Simulation summary

free-standing Hf0.5Zr0.5O2 slab (parent phase: tetragonal P42/nmc, orientation: (101), cation layers: 6), indexed on a 3.6 × 3.6 × 5.2 Å cell, Hf and Zr in alternate planes, with 2 H2O taken up on each face, doped with 1 Ti for Hf per 45 Å² cell, dopants in the second cation layer at the face with the higher vacuum level before doping by PBEsol on r²SCAN+rVV10 geometries (remark: the same calculation in r2SCAN+rVV10 missed its lab check; the doped film is only metastable with the dopants in the middle) => energy change on moving Ti from the slab centre to this site (negative if favourable) -0.144 eV per Ti